GW (G0W0@PBE) run on cubic perovskite SrTiO3 finished: theoretical band gap = 3.19 eV; vs expt.: band gap = 3.2 eV (bulk)